formula & system & theory & remark & result \\
\hline
Al on Si's site with added H near the interface of SiO2 on the polar faces of 4H-SiC & 0.6 Å into the 4H-SiC from interface 1, the Si face, (0001), of 4H-SiC against SiO2 & r²SCAN & one site in one model; its depth differs with its charge; this method missed its lab check & O–H interatomic distance, q = 0 0.972 Å; harmonic O-H stretch wavenumber, charge state 0 3652 cm⁻¹; anharmonic ν(O-H), q = 0 3465 cm⁻¹; harmonic ν̃(O–D) for defect charge 0 2659 cm⁻¹; anharmonic O-D stretching frequency, charge state 0 2559 cm⁻¹ \\
H-decorated P_Si near the (001) Si–HfO$_2$ interface & 3.1 Å beneath the top (001) surface of Si in contact with HfO$_2$, interface 1 & r²SCAN & one site in one model; its depth differs with its charge; this method missed its lab check & O–H interatomic distance, q = +2 0.970 Å; harmonic O-H stretch wavenumber, charge state +2 3630 cm⁻¹; anharmonic ν(O-H), q = +2 3406 cm⁻¹; harmonic ν̃(O–D) for defect charge +2 2643 cm⁻¹; anharmonic O-D stretching frequency, charge state +2 2524 cm⁻¹ \\
an O vacancy with added H near the interface of monoclinic HfO2(001) on amorphous SiO2 & 0.8 Å into the monoclinic HfO2 from interface 2 & r²SCAN & one site in one model; the passivant doesn't stay bonded at the defect; its depth differs with its charge; this method missed its lab check & O–H interatomic distance, q = +3 0.971 Å; harmonic O-H stretch wavenumber, charge state +3 3661 cm⁻¹; anharmonic ν(O-H), q = +3 3465 cm⁻¹; harmonic ν̃(O–D) for defect charge +3 2666 cm⁻¹; anharmonic O-D stretching frequency, charge state +3 2561 cm⁻¹ \\
Si dangling bond (backed by three O) with added OH near the interface of SiO2 on Si(001) (model 2) & depth in a-SiO$_2$ = 2.6 Å, relative to interface 1 & r²SCAN & one site in one model; its depth differs with its charge; this method missed its lab check & O–H interatomic distance, q = 0 0.964 Å; harmonic O-H stretch wavenumber, charge state 0 3744 cm⁻¹; anharmonic ν(O-H), q = 0 3546 cm⁻¹; harmonic ν̃(O–D) for defect charge 0 2726 cm⁻¹; anharmonic O-D stretching frequency, charge state 0 2621 cm⁻¹ \\